DFT results

## HgSnNP (P3m1), (11-20) surface, 5.9 Å film
PBE results
work function: 4.9 eV

## ordered TiGe0.25Si1.75 (#5), Al(Si) (site 4 of 5), doped with 4.76% aluminum
PBE results
density of states within about 0.4 eV of the Fermi level: 0.373 states/eV per atom

## hexagonal close-packed aluminium, (10-10) face, thickness t = 9.8 Å
r2SCAN results
density of states within about 0.2 eV of the Fermi level: 0.430 states/eV per atom

## alpha-disodium disulfide, Br(S) (site 2 of 2), doped with 16.7% bromine
PBE results
lattice constant a: 7.617 Å
lattice constant c: 5.710 Å
mean distance from the doped site to its nearest neighbour: 2.855 Å
change in volume per atom: 4.569 %

## BaSrRuO4 (#107), (100) face, thickness t = 5.8 Å
MACE-MPA-0 (machine-learned potential) results
surface energy: 1.0 J/m²

## AgGaTe2 (I-42d), (110) surface, 11.1 Å film
PBEsol results
calculated band gap: 1.2 eV
experiment: bulk AgGaTe2 (chalcopyrite, I-42d): band gap = 1.32 eV (direct)

## Cu2Al3 (#164), (10-10) face, thickness t = 3.6 Å
LDA results
remark: doubtful: the k-mesh, or the interpolation on it, may be too coarse
density of states within about 0.2 eV of the Fermi level: 0.540 states/eV per atom

## vanadium(IV) oxide (#62), P(O) (2-fold site), 1/16 substitution
LDA+U results
net spin moment of the cell: 7 μB
largest spin moment on one atom: 1.068 μB